First-principles data

- NbOS, 2D sheet, bilayer, 180° twist, O above a hollow site: PBE+D3(BJ) cell length a 3.130 Å, average distance from each atom to its closest neighbor 2.215 Å, vertical height h between the lowest and highest atoms 8.204 Å, vertical separation of the two layer centers 5.479 Å
- B2CTe, sheet, two layers, turned 180°, B over B: rev-vdW-DF2 cell length a 3.072 Å, average distance from each atom to its closest neighbor 1.794 Å, vertical height h between the lowest and highest atoms 9.333 Å, vertical separation of the two layer centers 6.258 Å